Computed values

The reaction MoO2Cl2 → MoO2Cl* + Cl* at a full inhibitor layer of butanoic acid (bound by nPrCOOH → C4H7O2* + ½ H2; 5.6 per nm²) on clean TiN (100) facet (1.78 nm² cell) was studied in optB88-vdW//r²SCAN+rVV10 (remark: not checked against measurements; from a constrained structure, not a true saddle; its electronic state is in doubt; the adsorbed precursor is ionized, so this holds only at about one per cell), where its activation barrier from the adsorbed state equals 3.21 eV. Within r²SCAN+rVV10, the reaction Si(nPr)Cl3 → Si(nPr)Cl2* + Cl* (Si(nPr)Cl3 = trichloro(propyl)silane) on amorphous HfO<sub>2</sub> with 6.7 OH/nm² (1.19 nm² cell) (remark: this method missed its lab check on barriers; a lower path may exist; includes a rearrangement of the surface; one patch of a glass that a learned potential made; other bonds change too) is found to have an activation barrier from the adsorbed state of 0.53 eV.